1. m-HfO2(001) on a-SiO2, O vacancy with added 2 H (charge 0; 1.2 Å into the monoclinic HfO2 from the interface; nearest its centre are H at 0.8 Å, H at 1.1 Å and Hf at 1.8 Å) in a stack: PBEsol on HSE06 geometries (remark: atoms' shifts narrowly missed their lab check; one small model of the interface) initial-state O 1s binding-energy shift caused by the defect (one atom 3.5 Å from the defect's centre) 0.01 eV, initial-state Hf 4f binding-energy shift caused by the defect (one atom 3.7 Å from the defect's centre) 0.06 eV, initial-state O 1s binding-energy shift caused by the defect (mean over 2 atoms 3.7 Å from the defect's centre) -0.11 eV, initial-state Hf 4f binding-energy shift caused by the defect (one atom 4.0 Å from the defect's centre) 0.00 eV, initial-state O 1s binding-energy shift caused by the defect (one atom 4.0 Å from the defect's centre) 0.02 eV